First-principles data

formula, space group, system, theory, remark, result
MoSi2, I4/mmm, Li on Si's site, optB86b-vdW on r²SCAN geometries, not checked against measurements; may not be converged with the cell's size, heat of solution of lithium (references: bulk Li and bulk Si) 0.86 eV
gaseous SiHFI2, -, name: fluorodiiodosilane, r²SCAN-D4//ωB97X-D3(BJ), this method's mean absolute error is over its lab check's limit, VIE 9.45 eV
4H-SiC, -, "V_{Si} defect, 4H polytype, charge -3, spin 1/2, on the quasi-cubic site of Si, about Cs symmetry, nucleus: C with 4 Si at 1.87 to 1.91 Å, 3.15 Å from the atom with the most spin", DD-PBE0 on HSE06 geometries, -, Voronoi spin population of the atom 0.020 electrons
the gas-phase ligand exchange Pt(MeCp)(CH3)3 + SiH2Cl2 → Pt(MeCp)(CH3)2Cl + SiH2ClCH3, -, -, ωB97X-D3(BJ), -, length of the newly formed Pt–Cl bond in the first product 2.32 angstrom; MBO(Pt–Cl) for the new bond in the first product 0.79; Hirshfeld charge of Pt in the first product 0.49 e; length of the new silicon–carbon bond in the second reaction product 1.86 angstrom; Mayer bond order of the second product's new silicon–carbon bond 1.13; q_Hirshfeld(Si) in product 2 0.35 e
reaction 11 AlH3(N(CH3)3)(g) + RuF5(g) → RuAl6(s) + 5 AlF(g) + 11 N(CH3)3(g) + 33/2 H2(g), -, -, RPBE//rev-vdW-DF2, "this method missed its lab check, putting depositions too far uphill", "E_elec(products) − E_elec(reactants) -8.36 eV; free energy change of the reaction at 200 °C, 1 bar of each gas -21.40 eV; free energy change of the reaction at 300 °C, 1 bar of each gas -23.93 eV; free energy change of the reaction at 400 °C, 1 bar of each gas -26.47 eV"
gas-phase reaction BCl3(thf) → BCl3 + THF, -, thf: tetrahydrofuran, ωB97M-V//PBE0-D3(BJ), this method missed its lab check, "enthalpy of bond dissociation at 298 K 76.8 kJ mol⁻¹; ΔG (298 K, 1 bar) 25 kJ mol⁻¹; ΔG (500 K, 1 bar) -10 kJ mol⁻¹; ΔG (700 K, 1 bar) -44 kJ mol⁻¹"
(0001) surface of β-Si₃N₄ covered by 6.0 NH₂ and 6.0 NH per nm², -, "reaction N-MoF5* + NH3 + NH3 → N-MoF4(NH2)* + NH3·HF (co-reactant's ligand exchange; following N-H* + MoF6 → N-MoF5* + HF; the grafted Mo is bonded to one N of the surface; one surface proton has also moved), 1.50 nm² cell", r²SCAN+rVV10, not checked against measurements, "energy of co-adsorbing both molecules ahead of reaction (negative when bound) -0.99 eV; ΔE_rxn from the separated reactants to the adsorbed products, prior to desorption -0.43 eV"
Sn at the bcc Mo Σ5 (210)[001] symmetric tilt GB, -, "substituting for Mo 0.3 Å from the boundary plane, one solute atom per 0.89 nm²", r²SCAN, this method missed its lab check, E_seg vs. substitutional solute in bulk Mo (E_seg < 0: segregation favored) -0.37 eV
reaction Me-amd* → CH3NC(CH3)NCH2* + H* on Ru(10-11), -, "Me-amd: N,N'-dimethylacetamidinate", optB88-vdW//rev-vdW-DF2, the same calculation in rev-vdW-DF2 missed its lab check, activation energy from the adsorbed reactant 0.76 eV
atomic N adlayer on the Sc/Si-terminated ScSi(010) surface (c < a < b), -, 1.16 nm² cell, harmonic free energies on rev-vdW-DF2, "not checked against measurements; rough, and ignores reactions; a lower bound, as no denser layer was counted", "thermodynamic equilibrium coverage (T = 200 °C, p = 10 Pa N₂) 15.5 per nm²; thermodynamic equilibrium coverage (T = 300 °C, p = 10 Pa N₂) 15.5 per nm²; thermodynamic equilibrium coverage (T = 400 °C, p = 10 Pa N₂) 15.5 per nm²"
Si-terminated C49-TiSi₂(021) slab (cell edges a < c < b) with adsorbed SiBr₂Cl₂, -, -, optB88-vdW//rev-vdW-DF2, the same calculation in rev-vdW-DF2 missed its lab check, "adsorption energy E_ads (negative = bound) -0.53 eV; formation energy with HCl(g), SiH₄(g), HBr(g) and H₂(g) as reference species -3.69 eV"
two-atom system of uncharged Xe and Bi in free space, -, "lowest electronic state found, spin-unrestricted", scalar-relativistic r²SCAN, -, net number of unpaired spins at a separation of 1.1 Å 1; net number of unpaired spins at a separation of 1.2 Å 1; net number of unpaired spins at a separation of 1.3 Å 1; net number of unpaired spins at a separation of 1.4 Å 1; net number of unpaired spins at a separation of 1.5 Å 1; net number of unpaired spins at a separation of 1.6 Å 1
La-doped monoclinic Hf₀.₅Zr₀.₅O₂ (P21/c) with La on 12.5% of cation sites and charge-compensating vacancies on 3.12% of O sites, -, "stress-free, one quasi-random Hf14Zr14La4O62 cell", r²SCAN+rVV10, -, mass density ρ 7.670 g/cm^3; effective IR-active phonon frequency 320 cm⁻¹
gas-phase ion-pair dissociation e⁻ + CH₃Cl → CH₃⁺ + Cl⁻ + e⁻, -, -, PBE0-D3(BJ)//ωB97X-D3(BJ), not checked against measurements, 0 K thermochemical threshold energy 10.01 eV
low-density a-InGaZnO₄ model with ρ = 5.24 g·cm⁻³, -, "Ga atom (bonded to 4 O at 1.83 to 1.88 Å), defect-free, quenched sample 8", HSE06 on r²SCAN geometries, such values missed their lab check; a learned potential made the glass, ⁷¹Ga C_Q 13.3 MHz
"NF3 adsorbed on fluorinated α-Al2O3(0001), with 15.3 bridging F per nm²", -, "coverage 0.73 per nm², intact", r²SCAN+rVV10, -, distortion energy of the surface on adsorption 0.00 eV; adsorbate distortion energy 0.00 eV; interaction energy of the deformed adsorbate and surface -0.19 eV; nonlocal dispersion component of E_ads -0.14 eV; ZPE change on adsorption 0.01 eV; highest harmonic wavenumber of the adsorbate 1044 cm⁻¹
vacuum-separated HfO₂ (100) slab containing 4 cation planes and constructed from the non-centrosymmetric orthorhombic structure (space group Pca2_1), -, "polar axis c, in-plane lattice relaxed, with areas as cut, bare", r²SCAN+rVV10, "not checked against measurements; the film left that phase as it relaxed, and what it became depends on the search", "ECN of cation layer 1 from each surface, averaged over the two sides 5.2; ECN of cation layer 2 from each surface, averaged over the two sides 6.3"
HfIrGe, Pnma, "r2SCAN structure, axes b < a < c", LAK, -, ballistic conductance per unit area across the (001) plane 0.426 ×10¹⁵ S/m²; ballistic conductance per unit area across the (100) plane 0.352 ×10¹⁵ S/m²; ballistic conductance per unit area across the (010) plane 0.378 ×10¹⁵ S/m²; ballistic conductance per unit area across the (110) plane 0.362 ×10¹⁵ S/m²; ballistic conductance per unit area across the (101) plane 0.400 ×10¹⁵ S/m²; ballistic conductance per unit area across the (011) plane 0.403 ×10¹⁵ S/m²
Ga-Zn-O in the amorphous phase (Ga:Zn at. ratio 5:1), -, "Ga atom (bonded to 4 O at 1.79 to 1.89 Å) (the lower in coupling of 2 such), defect-free, quenched sample 2", r²SCAN with semicore states, such values missed their lab check; a learned potential made the glass, ⁷¹Ga C_Q 11.7 MHz
gaseous HfMe(OMe), -, name: methoxo(methyl)hafnium, ωB97M-V without VV10//ωB97X-D3(BJ), not checked against measurements, orientationally averaged static electronic polarizability 16.1 Å^3
2×1 reconstruction of Si(100) with one OH and one H coadsorbed on each dimer and OH at the same end of every dimer in a row, -, "reaction O-[C3H9Si]* + MoO2Cl2 → O-MoOCl2(O[C3H9Si])* at a full inhibitor layer of (dimethylamino)trimethylsilane (bound by SiMe3(NMe2) + H* → SiC3H9* + C2H7N; 3.4 per nm²), less one molecule per cell,, 1.18 nm² cell, gas at 10 Pa", transition-state theory on r²SCAN+rVV10, "not checked against measurements; the product can fall back, so it assumes a further step that takes 1 s; with estimated vibrations", "log10 of the net rate per site in s⁻¹ at 250 °C, ignoring competing reactions -8.7; log10 of the net rate per site in s⁻¹ at 400 °C, ignoring competing reactions -9.2; log10 of the net rate per site in s⁻¹ at 550 °C, ignoring competing reactions -10.1"
amorphous SiO₂ surface with an OH density of 4.1 nm⁻², -, "reaction O-[C4H12NSi]* + HfCp(OMe)3 → O-Hf(C5H5)(OMe)2* + [C4H12NSi]OMe (HfCp(OMe)3 = (cyclopentadienyl)trimethoxohafnium) at a full inhibitor layer of bis(dimethylamino)dimethylsilane (bound by SiMe2(NMe2)2 + H* → SiC4H12N* + C2H7N; 2.1 per nm²), 1.45 nm² cell", r²SCAN+rVV10, an unconfirmed saddle; one patch of a glass that a learned potential made; the slab has a lower form, net Bader charge of the reacting Si atom at the TS 3.10 e; net Bader charge of the reacting Hf atom at the TS 2.52 e
adsorbed CuO on Cu(111), -, -, optB88-vdW//rev-vdW-DF2, the same calculation in rev-vdW-DF2 missed its lab check on binding energies, free energy of adsorption with harmonic vibrational contributions at 200 °C and 10 Pa -2.75 eV; free energy of adsorption with harmonic vibrational contributions at 300 °C and 10 Pa -2.50 eV; free energy of adsorption with harmonic vibrational contributions at 400 °C and 10 Pa -2.25 eV
gas-phase association complex of WCl₅ and Si(OH)₂(OSiH₃)₂ preceding formation of W(OSi(OH)(OSiH₃)₂)Cl₄ with loss of HCl, -, doublet; second reactant: a molecular model of a geminal silanol; surface modeled: silica, ωB97M-V//ωB97X-D3(BJ), not checked against measurements; strong spin-orbit coupling is left out, H − H(separated reactants) at 298 K -87.9 kJ mol⁻¹